According to r2SCAN on HSE06 geometries, an aluminum–oxygen divacancy (V_Al–V_O) in theta-Al2O3 (charge 0, spin 1/2, on the Al site with 4 O at a mean 1.77 Å and the O site with 3 Al at a mean 1.83 Å, about Cs symmetry, nucleus: Al with 4 O at 1.75 to 1.81 Å, 3.13 Å from the atom with the most spin, mean of 2 alike) has an aluminum-27 nuclear quadrupole coupling eQV_zz/h of 5.58 MHz and a spin density integrated over the atom's Voronoi cell of -0.001 electrons.